DFT results

Formula	Symmetry	Case	Theory	Remark	Result
cubic molybdenum	Im-3m, cubic	interstitial oxygen atom at the 71° 1/2⟨111⟩ dislocation (mixed character), Burgers vector 1/2⟨111⟩, line along ⟨111⟩, glide plane (110), one defect per 8.1 Å of line	GGA-PBEsol	-	distance from O to its nearest atom (at the core) 2.05 Å; Löwdin charge of O (at the core) -0.60 e; distance of its best site from the core's centre 1.8 Å; excess Voronoi volume of its best site in the clean core 6.2 %
surface-chlorinated monoclinic HfO2(-111) (Cl coverage: 9.2 atoms/nm²)	-	reaction Hf* + 4 Cl* + 3 HI(g) → Hf vacancy + HfClI3(g) + 3 HCl(g) at a top Hf atom (originally bonded to 4 O and 3 Cl), 1.31 nm² cell	RPBE//r2SCAN+rVV10	r2SCAN+rVV10 missed its lab check on which materials etch; includes the strain of a crowded layer; may include a rearrangement of the surface	overall reaction energy per atom removed -2.00 eV
PF adsorbed on the Rh (211) facet	-	-	rev-vdW-DF2	-	net Bader charge on the adsorbate 0.06 e; work function change on adsorption (one adsorbate per 1.07 nm²) 0.16 eV; highest harmonic wavenumber of the adsorbate 757 cm-1
cubic Ga2RhLi	Fm-3m, cubic	(001) top surface, current along [110], single crystal with fully diffuse surfaces	r2SCAN + a Boltzmann size-effect model	not checked against measurements; its bulk resistivity comes from a calculation that missed its lab check	thin-film resistivity at 295 K (5 nm thick) 25.8 μΩ cm; thin-film resistivity at 295 K (10 nm thick) 21.0 μΩ cm; thin-film resistivity at 295 K (20 nm thick) 18.6 μΩ cm